Computed values

C16H10HgN4O2 in P-1 | HSE06+D3(BJ) (remark: doubtful: the cell isn't fully relaxed) | energy of formation -0.06 eV/atom